First-principles data

Y<sub>2</sub>AlSi<sub>2</sub> in C2/m, #12, As dopant on a Si site (As<sub>Si</sub>), 1 in 14
functional: GGA-PBE
substitutional energy: -0.69 eV